Computed values

rVV10 run on C5H4I2OS2 (space group C2/c, monoclinic) finished: calculated direct gap Eg,dir = 1.693 eV
PBEsol run on MoTa4Ti (space group F-43m, cubic) (remark: without LO-TO splitting) finished: highest Γ-point phonon frequency = 287 cm⁻¹
HSE06 run on Be2SrCs2F8 (space group R-3m, rhombohedral) finished: mass density = 4.057 g/cm^3, ⟨dNN⟩ = 1.814 Å, cell parameter a = 5.645 Å, unit-cell parameter c = 23.29 Å, mean distance between the cesium site and the 10 closest atoms = 3.138 Å
r²SCAN+rVV10 run on R-Nb2O5, +1.5% equibiaxial strain in (100) finished: conduction-band effective mass = 0.75 mₑ; vs experimental value: Nb2O5 (α): electron mass 4 m_e (oxygen-deficient, n-type, Seebeck effect)
r2SCAN run on Zr2HfS3Se3 (space group R3, rhombohedral) (remark: doubtful: it includes the strain energy of another functional's geometry) finished: E_form = -1.7 eV atom⁻¹
r2SCAN run on Zr2TiMoSi4 (space group Pm) finished: cell volume per atom = 16 Å3/atom
r2SCAN run on Al5Cu4Rh (space group C2/m, monoclinic) finished: density of states within about 0.2 eV of the Fermi energy = 0.261 states/eV per atom, G_VRH = 76.52 GPa, aggregate Young's modulus Y (VRH) = 193.5 GPa, Poisson's ratio (Hill) = 0.264, polycrystalline longitudinal sound velocity = 6.377 km s⁻¹, S-wave velocity of the polycrystalline material = 3.609 km s⁻¹
HSE06 run on Sn2Pb4S3Se3 (space group Cm, monoclinic), -1.5% equibiaxial strain in (100), other strain components zero finished: calculated direct gap Eg,dir = 0.525 eV, strain energy per atom = 3.408 meV atom⁻¹, average in-plane stress (tensile positive) = -1.297 GPa